Simulation summary

crystal; space group; case; theory; remark; result
CoSi2; Fm-3m; (111) cleavage with W replacing Co atoms at the fracture plane, fluorite-type structure, 2.05 W per nm² or 1 per 4 primitive cells of the plane, neutral cell, cut between atomic planes 1.53 Å apart, with Si outermost on both sides; r2SCAN; not checked against measurements; "change in unrelaxed cleavage energy per W atom with respect to the pristine crystal -0.35 eV; ideal cleavage strength (rigid separation) 29.4 GPa; relative change in cohesive strength (peak traction) vs. the pure crystal -4.5 %"
Rh; Fm-3m; (111) cleavage with W replacing Rh atoms at the fracture plane, 4.0 W per nm² or 1 per 4 primitive cells of the plane, neutral cell, cut between atomic planes 2.19 Å apart; PBEsol on rescaled r2SCAN geometries; "not checked against measurements; may be of another magnetic state"; "change in unrelaxed cleavage energy per W atom with respect to the pristine crystal 0.69 eV; rigid-block cohesive strength estimated at the separation of maximum traction in r2SCAN 40.0 GPa; relative change in maximum cleavage stress with respect to the pristine crystal, estimated at the separation where the r²SCAN traction peaks 5.6 %"